a Si vacancy near the interface of SiO2 on relaxed Si0.5Ge0.5(001), 4.9 Å into the Si0.5Ge0.5 from interface 2, at a site bonded to 2 Ge + 2 Si by r²SCAN (remark: one site in one model; one charge is only metastable; not converged with the cell's size; the same calculation in HSE06 missed its lab check) -> E$_{t}$ − E$_{v}$ (+1/0), Si$_{0.5}$Ge$_{0.5}$ -0.32 eV